Simulation summary

compound  space group  case  theory  remark  result
gas-phase dissociative electron attachment e⁻ + Zn(NEtMe)2 → Zn(NEtMe) + NEtMe⁻  -  -  r2SCAN-D4//ωB97X-D3(BJ)  not checked against measurements  thermodynamic energy threshold E_thr at 0 K 2.33 eV
B2 nickel monoaluminide  No. 221  P replacing Ni  RPBE  not checked against measurements  V_rel 5.2 Å³; slope of the defect formation energy versus biaxial strain in the (001) plane (tensile positive) -33 meV/%; formation energy change per unit tensile strain under [100] uniaxial stress -10 meV/%
the gas-phase reaction Ag(NMe2) → AgH + MeN=CH2  -  -  CCSD(T)//PBE0-D3(BJ)  not checked against measurements  enthalpy of activation at 298 K (one step) 152.9 kJ mol⁻¹
gaseous PbMe⁺  -  singlet, cation of: methyllead  ωB97X-D3(BJ)  -  zero-point energy 0.936 eV; ω_min (harmonic) 515 cm^-1; highest harmonic vibrational frequency 3144 cm^-1
amorphous Ga-Zn-O with Ga:Zn = 1:2  -  O atom (bonded to 1 Ga and 3 Zn; 3.46 Å from the defect) at interstitial H (charge -1; as H on metal; nearest metals Ga at 1.6 Å, Zn at 1.8 Å, Zn at 2.8 Å, Ga at 2.9 Å and Ga at 2.9 Å)  LAK on r2SCAN geometries  such values missed their lab check; a learned potential made the glass; usually not the lowest form at this charge  nuclear quadrupole coupling constant C_Q of ¹⁷O -2.75 MHz
gaseous VCl3I  -  name: trichloroiodovanadium  r2SCAN-D4//ωB97X-D3(BJ)  not checked against measurements; probably a little low, as the bonds to iodine come out too short  VEA 3.13 eV; vertical photodetachment energy of the anion 3.79 eV
reaction C2H5* → CH3CH* + H* on Si-terminated ZrSi2(021) (axes c < a < b)  -  -  optB88-vdW//rev-vdW-DF2  the same calculation in rev-vdW-DF2 missed its lab check  intrinsic activation energy of the surface step, from the adsorbed reactant 1.07 eV
hydroxylated (-111) surface of monoclinic HfO2 with terminal and bridging OH coverages of 2.3 and 2.3 nm⁻², respectively  -  reaction O-H* + Hf(NMe2)4 → O-Hf(NMe2)3* + HNMe2 (Hf(NMe2)4 = tetrakis(dimethylamido)hafnium), 1.31 nm² cell, gas at 10 Pa  transition-state theory on r2SCAN+rVV10  this method missed its lab check on sticking probabilities  log10 of the site-normalised net rate (s⁻¹) at 150 °C, parallel reactions not considered 4.1; log10 of the site-normalised net rate (s⁻¹) at 250 °C, parallel reactions not considered 4.1; log10 of the site-normalised net rate (s⁻¹) at 350 °C, parallel reactions not considered 4.0; log10 of the site-normalised net rate (s⁻¹) at 450 °C, parallel reactions not considered 4.0
an adlayer of atomic Al on Mo(111)  -  1.2 nm² cell  optB88-vdW//rev-vdW-DF2  not checked against measurements; at best metastable in rev-vdW-DF2  average formation energy per adsorbate at a coverage of 17.5 nm⁻², relative to bulk Al -0.76 eV
Co  P63/mmc  cleavage through a sheet of interstitial N in the (0001) plane, 4.78 N per nm² or 1 per 4 primitive cells of the plane, neutral cell, cut between atomic planes 1.98 Å apart  DFT (PBEsol)  -  largest site magnetic moment with the two halves pulled rigidly apart by 2.2 Å 1.86 Bohr magnetons; maximum local magnetic moment at large rigid separation 1.86 Bohr magnetons
gaseous Fe(guan)2  -  guan: N,N'-diisopropyl-2-dimethylamidoguanidinato  PBE0-D3(BJ)  -  coordination bond length Fe-N, central atom to ligand 2.041 Å; IAO net atomic charge on the central iron atom 1.21 e; atoms-in-molecules (AIM) charge of the central Fe atom 1.28 e
low-density amorphous InGaZnO4 (5.53 g/cm³)  -  H atom (neighbours In at 1.81 Å (which has 4 O), Zn at 1.83 Å (4 O); nearest O at 2.47 and 2.67 Å) at an O vacancy holding two H (charge 0; as two H on metals; the missing O was bonded to 4 In; nearest metals In at 2.1 Å, In at 2.3 Å, In at 2.3 Å, In at 2.5 Å and Zn at 3.5 Å)  HSE06 on r2SCAN geometries  such values missed their lab check, which had only other elements; a learned potential made the glass; the structure isn't a minimum in HSE06  C_Q(²H) 0.066 MHz; EFG asymmetry parameter η 0.13
HF adsorbed at the bare TiN(111) surface terminated by Ti atoms  -  coverage 1.08 per nm², intact  vdW-DF2  the same calculation in r2SCAN+rVV10 missed its lab check; at best metastable, as a reacted form is lower in r2SCAN+rVV10  adsorption energy E_ads (negative = exothermic) -0.40 eV
In-Ga-Zn oxide (amorphous, 2:1:2 metal atomic ratio)  -  In atom (bonded to 6 O; 3.02 Å from the defect) at interstitial H (charge -1; as a hydroxyl; nearest metals Ga at 2.4 Å, Zn at 2.4 Å, Zn at 2.6 Å, Zn at 2.7 Å and Zn at 2.9 Å)  LAK on r2SCAN geometries  such values missed their lab check, which had only other elements; a learned potential made the glass; metals trap two of the electrons, and in HSE06 such forms are almost never as stable as charge +1; includes a lasting rearrangement of the glass; the sign means little, as η is near 1  nuclear quadrupole interaction constant C_Q(¹¹⁵In) 100 MHz
clean AlN(10-10) slab  -  surface Al atom (bonded to 3 N; 0.9 Å below the adsorbate-free surface's top heavy atom) beside reacted NF3 (split into N (on N) and 3 × F (on Al)), coverage 1.08 per nm²  HSE06 ΔSCF on r2SCAN+rVV10 geometries  its lab check passed, but had no case like this; its calibration, in a metal, may not carry over; other products may be lower  Al 2p3/2 BE (vs. E_vac of the adsorbate-free surface, one-point calibration to experiment) 78.18 eV
polar orthorhombic (Pca21) ZrO2 with Ti on 6.25% of the cation sites  -  (111) film at -2% biaxial strain, one quasi-random Zr30Ti2O64 cell, lowest unconstrained path found for polarization reversal in 32 formula units  HSE06 on r2SCAN+rVV10 geometries  -  calculated bandgap energy (at the transition state) 4.88 eV